DFT results

| Formula | Space group | Functional | Remark | E_f [eV/atom] |
|---|---|---|---|---|
| K2AgAuTe2 | No. 187 | WC | doubtful: it includes the strain energy of another functional's geometry | -0.61 |